r2SCAN+rVV10 run on WZn3O6 (R3), (0001) surface plane finished: surface energy = 0.95 J m⁻²
r²SCAN run on PrNiSn2 (Cmcm) finished: mass density = 7.88 g/cc, decomposition energy (negative if stable) = -14 meV per atom, electronic density of states at the Fermi level N(EF) = 0.45 per eV per atom
r²SCAN run on BaCa11(O2)6F12 (P1) finished: calculated band-gap energy = 4.12 eV
r2SCAN+rVV10 run on MoThSi2 (Pnma), (112) surface plane finished: surface energy = 1.84 J m⁻²
r²SCAN run on MoTa2Ti (Immm), (010) surface plane finished: surface energy = 2.43 J m⁻²
r²SCAN run on YSi (Pnma) finished: mass density = 4.47 g/cc, decomposition energy (negative if stable) = -78 meV per atom, cohesive energy = 5.30 eV atom⁻¹, electronic density of states at the Fermi level N(EF) = 0.45 per eV per atom; vs experiment: YSi (Cmcm): density = 4.515 g/cm³ (X-ray)
r²SCAN run on WTiB2 (Amm2) finished: bulk modulus K = 294 GPa
r²SCAN run on B2 ScIr (Pm-3m), (110) surface finished: surface energy = 2.09 J m⁻²